Mn2CrS3 in Ibam; r2SCAN; computed E_gap: 1.39 eV